Simulation summary

According to ωB97M-V//ωB97X-D3(BJ), gaseous Y(EtCp)2⁻ (singlet, anion of: bis(ethylcyclopentadienyl)yttrium) (remark: spin-contaminated) has a singlet–triplet electronic energy gap (E<sub>T</sub> − E<sub>S</sub>) of 0.23 eV.

According to B2GP-PLYP-D3(BJ)//ωB97X-D3(BJ), gaseous Zr(O)H⁻ (singlet, anion of: hydridooxozirconium) has a singlet–triplet electronic energy gap (E<sub>T</sub> − E<sub>S</sub>) of 0.35 eV.

According to r2SCAN-D4//ωB97X-D3(BJ), gaseous RuH3⁻ (singlet, anion of: ruthenium trihydride) (remark: a ground state's spin is unsure) has a singlet–triplet electronic energy gap (E<sub>T</sub> − E<sub>S</sub>) of 0.13 eV and an electronic energy of the quintet relative to the singlet of 0.53 eV.

According to r2SCAN-D4//ωB97X-D3(BJ), gaseous Hf(OEt)⁺ (singlet, cation of: ethoxohafnium) has a singlet–triplet electronic energy gap (E<sub>T</sub> − E<sub>S</sub>) of 0.23 eV.

According to PBE0-D3(BJ)//ωB97X-D3(BJ), gaseous Ru(NMe2)3⁻ (singlet, anion of: tris(dimethylamido)ruthenium) has a singlet–triplet electronic energy gap (E<sub>T</sub> − E<sub>S</sub>) of 0.61 eV.

At the B2GP-PLYP-D3(BJ)//ωB97X-D3(BJ) level, gaseous Ga(acac)2⁻ (singlet, rearranged, anion of: bis(acetylacetonato)gallium) shows a singlet–triplet electronic energy gap (E<sub>T</sub> − E<sub>S</sub>) of 0.82 eV.

According to ωB97M-V//ωB97X-D3(BJ), gaseous Ru(CO)2(CNMe) (name: dicarbonyl(methyl isocyanide)ruthenium) has a singlet–triplet electronic energy gap (E<sub>T</sub> − E<sub>S</sub>) of 0.34 eV.

According to ωB97M-V//ωB97X-D3(BJ), gaseous HfCl2Br⁻ (singlet, anion of: bromodichlorohafnium) has a singlet–triplet electronic energy gap (E<sub>T</sub> − E<sub>S</sub>) of 0.48 eV.